Simulation summary

scalar-relativistic PBE0 predicts that an isolated pair of neutral W and Re atoms (lowest electronic state found, relative to the separate atoms) (remark: not checked against measurements) has an interaction energy at a separation of 0.45 Å of 7325.0 eV, an interaction energy at a separation of 0.5 Å of 5146.7 eV, an interaction energy at a separation of 0.6 Å of 2597.1 eV, an interaction energy at a separation of 0.7 Å of 1401.1 eV, an interaction energy at a separation of 0.8 Å of 790.6 eV and an interaction energy at a separation of 0.9 Å of 457.4 eV. optB88-vdW//rev-vdW-DF2 predicts that CHC adsorbed on Pt(111) (1.29 nm² surface supercell) (remark: the surface itself rearranges; at best metastable in rev-vdW-DF2; may be far too high, as forms that rebuild the surface were set aside) has a ΔEf per adsorbate at 7.0 nm^-2 vs. CH4(g) and H2(g), mean of 3.44 eV and a ΔEf per adsorbate at 7.8 nm^-2 vs. CH4(g) and H2(g), mean of 3.74 eV. HSE06 on r²SCAN geometries gives an O atom (bonded to 3 In and 1 Ga; 3.43 Å from the defect) at an O vacancy (charge 0; the missing O was bonded to 2 In, 1 Ga and 1 Zn; nearest metals Ga at 1.7 Å, Zn at 1.7 Å, In at 2.5 Å, In at 3.0 Å and Ga at 3.5 Å) in amorphous indium gallium zinc oxide with an atomic ratio of In:Ga:Zn = 5:1:3 (remark: such values missed their lab check; a learned potential made the glass) a ¹⁷O quadrupolar coupling constant C_Q of 2.43 MHz. LAK on r²SCAN geometries predicts that an In atom (bonded to 5 O; 2.51 Å from the defect) at interstitial H (charge +1; as a hydroxyl; nearest metals In at 2.5 Å, In at 2.6 Å, In at 2.9 Å, In at 3.2 Å and Zn at 3.2 Å) in a-InZnO (In:Zn = 1:1) (remark: such values missed their lab check, which had only other elements; a learned potential made the glass; includes a lasting rearrangement of the glass) has a ¹¹⁵In nuclear quadrupole coupling constant (C_Q) of 232 MHz. r2SCAN predicts that wurtzite AlN alloyed with Ca and Ti at 8.33% and 8.33% of the cation sites, respectively (zero pressure, one Al40Ca4Ti4N48 SQS) has a basal-plane static dielectric constant at fixed strain of 9.03 and a κ33 (static, fixed strain) of 11.37. ωB97M-V//ωB97X-D3(BJ) gives the gas-phase DEA reaction e⁻ + CrBr → Cr + Br⁻ (remark: not checked against measurements) a reaction threshold energy from thermochemistry at 0 K of 0.04 eV. ωB97X-D3(BJ) gives the transition state of the gas-phase addition MoOCl4 + HCl → Mo(OH)Cl5 (singlet path) an abs(ν_imag) of 1214 cm-1 and an overall charge on the first reactant's atoms by Hirshfeld (stockholder) partitioning of 0.04 e. r²SCAN ΔSCF predicts that a hydroxyl's O at interstitial H (charge -1; with two electrons trapped on metals) in InGaZnO4 in the amorphous state (remark: a learned potential made the glass; without the cell's charged background, about 0.2 eV higher per unit of positive charge; some sites may ionize in a larger cell; some sites aren't minima in HSE06; most sites include a lasting rearrangement of the glass; most sites are probably less stable than at charge +1) has a chemical shift of the O 1s binding energy with respect to its average in the defect-free film, averaged over the 3 O atoms bound to 1 Ga and 2 Zn of 1.29 eV, a chemical shift of the O 1s binding energy with respect to its average in the defect-free film, averaged over the 5 O atoms bound to 2 In and 1 Zn of 0.84 eV, a chemical shift of the O 1s binding energy with respect to its average in the defect-free film, averaged over the 11 O atoms bound to 1 In and 1 Ga of 1.21 eV, an O 1s XPS binding-energy shift from the element's average in the defect-free film (mean over the 5 sites with a bonding environment of 1 In, 1 Ga and 1 Zn) of 1.15 eV, a chemical shift of the O 1s binding energy with respect to its average in the defect-free film, averaged over the 3 O atoms bound to 1 In and 1 Zn of 0.56 eV and a chemical shift of the O 1s binding energy with respect to its average in the defect-free film, averaged over the 14 O atoms bound to 1 In and 2 Zn of 1.15 eV. RPBE on r²SCAN geometries gives vacancy-mediated Fe diffusion in NiSi (space group Pnma) (Ni-substitutional, in a pair with V_Ni, axes chosen so that c > a > b, rich limits at Δμi = 0 or zero vacancy formation energy, whichever is reached first, without other compounds) (remark: the same calculation in r2SCAN missed its lab check; an upper bound; diffusion in real samples may be far faster) an activation energy of diffusion with equilibrium vacancies, Ni-rich of 4.28 eV and an activation energy of diffusion with equilibrium vacancies, Si-rich of 3.35 eV. B3LYP-D4/C-PCM with no outer waters gives [SnF3(OH)2(H2O)]⁻ in aqueous solution (octahedral coordination, spin singlet) an oxygen–hydrogen bond length for the most positive hydrogen of 0.973 angstrom, an E_ZPE of 145.6 kJ/mol and a number of atoms coordinated to Sn of 6. ωB97M-V/SMD//B3LYP-D4 predicts that Si–O bond scission in aqueous Si(OH)2F-OSi(OH)3, a molecular model of SiO2, by H2O with the aid of NH3 (associative pathway, 3 additional explicit waters, etchant concentration 1 mol/L) (remark: this method missed its lab check; the change with temperature is unreliable) has a Gibbs free energy of activation ΔG‡ at 80 °C for the greatest climb from the reactants or any previously reached minimum of 52.3 kJ/mol and a decadic logarithm of the Eyring–Polanyi rate per bond in s⁻¹ at 80 °C with etchant at 1 mol dm⁻³ of 5.1. ωB97X-D3(BJ) gives gaseous Ti(N(CH3)2)3(NH2NH) a permanent electric dipole moment (μ) of 2.45 D. r²SCAN+rVV10 gives TiO2 in its anatase form ((101)-oriented film under +3% biaxial strain, space group C2/m) (remark: not checked against measurements) a mean Ti–X distance (X = bonded atom) of 1.958 angstrom, a d_min of Ti bonds of 1.904 angstrom, an ECN of Ti of 5.9, a max. Ti displacement from ideal site of 0.06 angstrom and a max. O displacement from ideal site of 0.05 angstrom. LAK on r²SCAN+rVV10 geometries gives hexagonal WSe2 (2H, P63/mmc) with 6.25% P occupancy of the Se site (2.0×10²¹ P atoms/cm³) (non-SOC calculation, bulk layered phase, ordered array of charge-neutral dopants, undoped lattice constants from r2SCAN+rVV10) (remark: the same calculation in HSE06 missed its lab check) a theoretical hole-induced band gap change in the pristine host (jellium model, equal carrier density) of 0.001 eV. transition-state theory on rev-vdW-DF2//r²SCAN+rVV10 gives the reaction O-H* + Hf(NMe2)4 → O-Hf(NMe2)3* + HNMe2 (Hf(NMe2)4 = tetrakis(dimethylamido)hafnium) at a full inhibitor layer of 1,2,4-triazole (bound by triazole + OH* → C2H2N3* + H2O; 4.2 per nm²) on amorphous HfO2 with 6.7 OH per nm² (1.19 nm² cell, gas at 10 Pa) (remark: not checked against measurements; a surface atom is drawn up, over an unknown barrier; one patch of a glass that a learned potential made; with estimated vibrations) a base-10 logarithm of the per-site net rate in s⁻¹ at 150 °C, assuming no competing reactions of -8.0, a base-10 logarithm of the per-site net rate in s⁻¹ at 250 °C, assuming no competing reactions of -7.8 and a base-10 logarithm of the per-site net rate in s⁻¹ at 350 °C, assuming no competing reactions of -7.8. r²SCAN+rVV10 gives the reaction Si3H8(g) → Si2H5* + SiH3* (dissociative adsorption) at two neighbouring rebonded atoms at a step's foot (bare Si and bare Si) on otherwise H-covered Si(001)-2×1 with rebonded SB steps (4.73 nm² cell) a Si-Si distance at the transition state (a bond that the reaction forms, shorter of two) of 2.95 Å, a Si-Si distance at the transition state (a bond that the reaction forms, longer of two) of 2.99 Å, a d(Si–Si) at the TS (bond cleaved) of 2.39 angstrom and a lower bound on the TS imaginary frequency of 238 cm-1. transition-state theory on r²SCAN+rVV10 predicts that the reaction [C5H7O2]* + Mo(C6H6)2 → [C5H7O2]Mo(C6H6)* + C6H6 at a full inhibitor layer of acetylacetone (enol) (bound by Hacac → C5H7O2* + ½ H2; 3.4 per nm²), less one molecule per cell, on bare TiN(100) (1.78 nm² cell, gas at 10 Pa) (remark: not checked against measurements; from a constrained structure, not a true saddle; the top may be a constrained point on the way into the layer; with estimated vibrations) has a common logarithm of the rate coefficient for the reverse process (per second) at 250 °C of 3.9. r²SCAN on r²SCAN+rVV10 geometries predicts that a C atom (bonded to 2 H, N and C) of intact adsorbed BuNH2 on Si3N4 (amorphous, 4.3 NH2 + 4.3 NH per nm²) (θ = 0.86 nm⁻²) (remark: one small patch, and a learned potential made the glass; the surface is metastable, as it has a lower form; a bond of the surface opens) has a Bader charge on C in the ground state of 0.29 e, a QTAIM charge of C in the presence of the core hole, including the hole's charge of -0.76 e and a change in adsorbate Bader electron population from the ground state to the core-hole state (overestimates electron transfer) of 0.14. ωB97X-D3(BJ) predicts that gaseous GeBrI3⁻ (doublet, anion of: bromotriiodogermane) has a ZPE of 0.064 eV, a harmonic wavenumber of the lowest-frequency vibration of 15 cm-1 and a maximum harmonic vibrational wavenumber of 267 cm-1. r2SCAN gives a Ti substitutional on Si in NiSi2 (space group Fm-3m) (remark: the real crystal may never be dilute in its defects) a relaxation volume in a 192-site supercell of 4.0 Å3, a nearest defect atom–Ni distance of 2.41 angstrom and a Bader charge on the Ti point-defect atom of 1.42 e. a mean-field microkinetic model on rev-vdW-DF2 (worse than guessing on published processes) gives AB-type thermal ALD of Ru on Ru(0001) (A = CpRu(CO)2Me, B = H2O) (doses: 10 Pa for 2 s then 100 Pa for 10 s, with 5 s purges) (remark: this model missed its lab check; the model has no sink for the precursor's carbon, so any that stays limits growth; rests on which adsorbates are assumed to crowd each other; the precursor may go on decomposing, so the real window may end far lower; the film may be impure) a minimum ALD-window substrate temperature (50–400 °C scanned) of 350 °C. HSE06 gives a Si substitutional on N in 2H-AlN (charge 0, spin 1/2, about C1 symmetry, nucleus: N with 4 Al at 1.88 to 1.91 Å, 3.13 Å from the atom with the most spin, mean of 2 alike) an isotropic ¹⁴N hfcc of 13.6 MHz, a nitrogen-14 anisotropic hyperfine parameter (A∥ − a)/2 of 3.81 MHz, a ¹⁴N NQCC of 0.27 MHz, a nuclear quadrupole coupling asymmetry η of 0.36, a spin density integrated over the atom's Voronoi cell of 0.073 electrons and a Ns↑ − Ns↓ in the atom's PAW sphere of 0.005 electrons. r²SCAN-D4//ωB97X-D3(BJ) predicts that gaseous SnCpMe3 (name: (cyclopentadienyl)trimethyltin) (remark: not checked against measurements) has an ionization energy without geometry relaxation of 7.72 eV, an adiabatic ionization energy (AIE) of 7.27 eV, an adiabatic electron affinity EA_ad (anion undergoes rearrangement) of 0.23 eV and a vertical electron detachment energy of the rearranged anion of 1.76 eV. HSE06-D3(BJ)//r²SCAN+rVV10 predicts that the reaction [C6H6N]* + MoCl5 → Cl* + [C6H6N]MoCl4 at a full inhibitor layer of aniline (bound by aniline + OH* → C6H6N* + H2O; 2.7 per nm²) on amorphous MoO3 with 4.1 × 10¹⁴ OH/cm² (model of Mo native oxide) (1.46 nm² surface unit cell) (remark: not checked against measurements; from a constrained structure, not a true saddle; one patch of a glass that a learned potential made) has an ETS − E(separated reactants) of 1.00 eV and a ΔE‡ (from the adsorbed state) of 2.25 eV. detailed balance with unit sticking on rev-vdW-DF2 predicts that SiBr2I2* on Si-terminated Mo3Si(110) (remark: this method missed its lab check on binding energies) has a common logarithm of the desorption rate coefficient k_des in s⁻¹ at 200 °C of -6.5, a common logarithm of the desorption rate coefficient k_des in s⁻¹ at 300 °C of -2.4 and a common logarithm of the desorption rate coefficient k_des in s⁻¹ at 400 °C of 0.5. r²SCAN-D4//ωB97X-D3(BJ) gives the gas-phase electron-impact dissociative ionization Pt(O2CH) + e⁻ → Pt⁺ + O2CH + 2e⁻ (remark: not checked against measurements; includes a large, rough spin-orbit shift) a reaction threshold energy from thermochemistry at 0 K of 12.19 eV. rev-vdW-DF2//r²SCAN+rVV10 predicts that the reaction Ga* + 3 F* + 2 Sn(acac)2(g) → Ga vacancy + GaF(acac)2(g) + 2 SnF(acac)(g) at a top Ga atom (originally bonded to 5 F) on GaF3 (amorphous) (surface unit cell of 1.39 nm²) (remark: r2SCAN+rVV10 missed its lab check on which materials etch; one site of one small amorphous model) has a ΔE_overall per atom removed of 1.09 eV. HSE06//r²SCAN+rVV10 gives a single H adatom on monolayer WSe2 (remark: the same calculation in r2SCAN+rVV10 missed its lab check on barriers) an activation energy for adatom hopping along the easiest direction of 1.385 eV. rev-vdW-DF2 on r²SCAN+rVV10 geometries gives an Sn atom adsorbed on free-standing defective graphene with a tetravacancy, one C and its first-neighbour shell being absent (remark: not checked against measurements; a lower path may be missing; leaving the opening costs more) a trans-sheet penetration energy barrier measured from the as-landed position of 1.87 eV. LDA gives the Ruddlesden-Popper form of Ba3Ti2O7 (stress-free, space group Fmm2, the ideal Ruddlesden-Popper cell's axes a ≤ b) (remark: the same calculation in PBEsol on the r2SCAN+rVV10 structure missed its lab check) an ion-clamped dielectric constant in the a direction of 5.75, a relative permittivity at optical frequencies for E ∥ b of 5.75 and a high-frequency dielectric constant along c of 5.50. r2SCAN gives Al0.67Sc0.33N (wurtzite), In content 2.08% of cation sites (zero pressure, one Al31Sc16InN48 SQS) a basal-plane static dielectric constant at fixed strain of 9.54 and a κ33 (static, fixed strain) of 12.89. B2GP-PLYP-D3(BJ)//ωB97X-D3(BJ) predicts that the gas-phase dissociative electron attachment e⁻ + RhCp(PMe3) → Rh(PMe3)⁻ + Cp (remark: not checked against measurements; a ground state's spin is unsure) has a reaction threshold energy from thermochemistry at 0 K of 2.33 eV.